| formula | symmetry | case | method | remark | specific surface energy [J/m²] |
|---|---|---|---|---|---|
| (100) Ba3Al4 surface | Immm | 11.4 Å film | HISS | doubtful: it includes the strain energy of another functional's geometry | 0.75 |
| Pd8CuGe2 | Immm | (001) surface, 11.5 Å film | r2SCAN meta-GGA | - | 1.46 |